Within r²SCAN, ZrFe5 (F-43m) is found to have a maximum magnetic moment on an individual atom of 3.14 μB, a magnetization of 1.68 T, a modulus of the electron spin polarization P(EF) of 32 % and an energetic preference for ferromagnetism over the lowest-lying alternative ordering of 218 meV per magnetic atom.
Within r2SCAN, from the optical spectrum, In4Ge4O13F (F-43m) is found to have an intraband plasma energy ħω_p of 2.46 eV.
Within r2SCAN+U, PbNiO3 (R-3) is found to have a bulk modulus K of 157 GPa.
NaCuS2 (Cmcm) was studied in r²SCAN, where its atomic volume equals 23.4 Å³/atom.
CuScTiBSe2 (P3m1) (spin-orbit: if heavy) was studied in r2SCAN with the coupling to phonons, where its Sommerfeld coefficient γ (r2SCAN, SOC-corrected where applicable) equals 7.41 mJ/(mol K²).
Within G0W0 from r2SCAN, SrGe2O5 (P-1) (start: r²SCAN, carriers: electrons) is found to have a minimum eigenvalue of the G0W0 electron effective mass tensor of 0.32 m_0, a G0W0 electron effective mass along the heaviest direction of 0.37 m_0, an assured m*_DOS,e (G₀W₀) of 0.34 m_0, a G₀W₀ conduction-band complexity factor of 1 and an assured electron complexity factor (G0W0) of 1.
BaAg7Al (Imm2) was studied in r²SCAN, where its formation energy per atom equals -0.08 eV/atom.
SrMgZnN2 (P3) was studied in r²SCAN, where its magnetization M equals 0.00 μB per atom.
Sr2Si5N8 (Pmn21) was studied in r²SCAN, where its magnetization M equals 0.00 μB per atom.
K3TaSeS3 (R3m) was studied in r2SCAN+rVV10, where its hydrostatic piezoelectric charge coefficient equals 0.3 pC/N, its lowest eigenvalue of the piezoelectric strain tensor d_3jk (field along polar axis 3) equals -8.0 pC/N and its maximum thickness-shear electromechanical coupling coefficient k² equals 39.2 %.
Ru4OsGa5Al5 (I4) was studied in Meep, on r2SCAN, where its ER of the wire-grid polarizer (WGP) at 365 nm equals 60.8 dB and its 365 nm transmittance as a wire-grid polarizer equals 58 %.
Within Boltzmann equation in r2SCAN, NaCaTi2W2Co4GeAs5 (Pm) (temperature: 300) is found to have an average lattice thermal conductivity at 300 K from the Boltzmann transport equation with r2SCAN of 8.03 W/(m K), a lattice thermal conductivity along the least conductive direction at 300 K (r2SCAN) of 2.38 W/(m K), a ratio of the largest to the smallest principal lattice thermal conductivity at 300 K calculated with r2SCAN of 4.7, a mean phonon Γ/ω (r2SCAN, 300 K) of 0.7 % and a relative coherence contribution to the lattice thermal conductivity at 300 K (BTE, r2SCAN) of 2.52 %.